Calculated properties

Q: What does HSE06+D3(BJ) give for As₄OS₃ (P1) (+1.5% biaxial strain in the (001) plane)?
A: The calculated smallest direct gap is 1.122 eV, the energy relative to the unstrained cell is 2.703 meV/atom and the mean in-plane stress, positive in tension is 1.356 GPa.